With N12, we obtain for MgGeBi2 (space group I-42d, tetragonal) (remark: without LO-TO splitting) an ω_max(Γ) of 220 1/cm. With PBEsol, we obtain for PbSbO2Br (space group I4mm, tetragonal) (remark: without LO-TO splitting) an ω_max(Γ) of 411 1/cm. With r2SCAN, we obtain for HgScAu2Si2 (space group P-6m2, hexagonal) (+4.5% biaxial strain in the (0001) plane) (remark: without LO-TO splitting) an ω_max(Γ) of 284 1/cm. Calculations on Sr2PtH4 (space group I4/mmm, tetragonal) (+1% biaxial strain in the (001) plane) with PBEsol (remark: without LO-TO splitting) yield an ω_max(Γ) of 1995 1/cm.